Compound & Method & Nearest-neighbor Ru distance at the lowest-energy site [angstrom] & Vertical adatom height in the most favourable adsorption site, referenced to the clean surface's outermost atom [angstrom] & Atoms-in-molecules (AIM) charge at the lowest-energy site [e] & Absolute value of the Hirshfeld-projected spin moment on the adatom, most stable site [μB] \\
\hline
single silicon atom on the (10-10) face of ruthenium & DFT (PBEsol) & 2.43 & 1.31 & 0.36 & 0.00 \\